{"compound": "Pd2AgSe4", "space_group": "Fd-3m", "system": "neutral Ag-on-Se antisite, 56-atom cell", "method": "DFT-r2SCAN", "mean density of states in a window of roughly ±0.4 eV centred on EF [states/eV per atom]": 0.480}
{"compound": "Nb4Ru5Zn", "space_group": "P4/mmm", "system": "neutral Nb-on-Ru antisite (next to 8 Nb and 6 Ru), 40-atom cell", "method": "optB86b-vdW", "mean density of states in a window of roughly ±0.4 eV centred on EF [states/eV per atom]": 0.877}